DFT results

cubic BN (F-43m) doped with Se on 6.25% of the N sites (5.3×10²¹ cm⁻³), periodically repeated neutral dopants, lattice constants fixed at the undoped r2SCAN values, no SOC; LAK on r2SCAN geometries (remark: the same calculation in HSE06 missed its lab check); theoretical doped-minus-undoped band gap difference using the host-like band edges: -0.809 eV
β-Si3N4(0001) with 6.0 NH2/nm² and 6.0 NH/nm², band of the N-H stretch of hydrogen-bonded NH2 bonded to Si (the lower in wavenumber of 2 such; one mode per cell) at the reacting site before the step N-Hf(NH2)(NMe2)2* + NH3 → N-Hf(NH2)2(NMe2)* + HNMe2 (earlier: Hf(NMe2)4 binds at N-H and loses NMe2 as HNMe2, then NH3 replaces the grafted group's NMe2 with NH2, releasing HNMe2), lateral cell size 1.5 nm²; GGA-PBEsol (remark: not checked against measurements; rough, from few k-points); in-plane infrared intensity Ix + Iy per cell: 320 km/mol
gallium vacancy near the interface of SiO2 with the two polar faces of GaN, interface 1: Ga-polar GaN(0001) against SiO2, site 3.3 Å into GaN with 4 N neighbours; TASK (remark: one site in one model; a broken-symmetry spin state; the same calculation in HSE06 missed its lab check); spacing of the (q/q−1) and (q+1/q) charge transition levels, U_eff = ε(q/q−1) − ε(q+1/q), at q = 0: 0.40 eV
HfO2 (Pca21), Al on Hf's site next to Ta on Hf's site, in its lowest form at each charge; r²SCAN (remark: not checked against measurements); charge-state -1 relaxation volume, Fermi level pinned to the valence band edge: -3.2 Å3; relaxation volume in charge state -1 with the Fermi level at the conduction band minimum: -5.0 Å3
amorphous In-Zn mixed oxide with a molar In-to-Zn ratio of 5:1, In atom (bonded to 5 O; to 6 O without the defect; 2.47 Å from the defect) at an O vacancy with one H 2.8 Å away (charge -1; as H on metal; the missing O was bonded to 2 In and 1 Zn; the metals nearest to the vacant site are In at 1.8 Å, Zn at 1.9 Å, In at 2.5 Å, Zn at 2.7 Å and In at 3.6 Å); HSE06 on r2SCAN geometries (remark: such values missed their lab check, which had only other elements; a learned potential made the glass; it may ionize in a larger cell; metals trap two of the electrons, and in HSE06 such forms are almost never as stable as charge +1); quadrupole coupling constant C_Q of ¹¹⁵In: -296 MHz
ZnGaInO4 (P2/m, monoclinic), Zn-Sn pair (Zn_Ga–Sn_In), with an ordered cation distribution, In sublattice site surrounded by 6 O at 2.19 Å on average, net spin moment 1 μB when the charge is +1 and 0 μB when it is 0; HSE (remark: from an extrapolated curve; such barriers missed their lab check, and real ones can be far lower); Marcus activation energy for electron capture by the defect in charge state +1: 0.81 eV; classical barrier to hole trapping by the defect in charge state 0, from configuration-coordinate curves: 0.06 eV; Marcus activation energy for hole capture by the defect in charge state 0: 0.08 eV
Al(C2H5)(acac)* → Al(C2H5)* + acac* on the Al-terminated NiAl(100) surface, acac: acetylacetonate; r2SCAN+rVV10//rev-vdW-DF2 (remark: the same calculation in rev-vdW-DF2 missed its lab check; the saddle has no imaginary mode on a rigid slab); activation energy from the adsorbed reactant: 1.10 eV
N dangling bond plus added F (two Si back-bonds) near the Si3N4/GaN polar-face interfaces, a-Si3N4/GaN(0001) Ga-face, interface 1, 5.4 Å into the a-Si3N4; r²SCAN (remark: one site in one model; shallow levels aren't counted; a lower structure may be missing; the passivant doesn't stay bonded at the defect; the defect moves or rebonds away from this site); charge state with minimum formation energy at the GaN VBM: -1 e; lowest-energy charge state with the Fermi level at the GaN CBM: -2 e